DFT results

## HfI₄ on non-crystalline SiO₂ with 4.1 F per nm², molecular adsorption, coverage 0.69 nm⁻²
r2SCAN+rVV10 results
remark: one small patch, and a learned potential made the glass; the surface is metastable, as it has a lower form
E_def(surface): 0.01 eV
energy cost of distorting the adsorbate from its free geometry to its adsorbed geometry: 0.00 eV
adsorbate-slab interaction energy, excluding deformation energies: -0.57 eV
nonlocal vdW term of the adsorption energy: -0.47 eV
zero-point vibrational energy difference upon adsorption: 0.01 eV
highest harmonic wavenumber of the adsorbate: 219 cm-1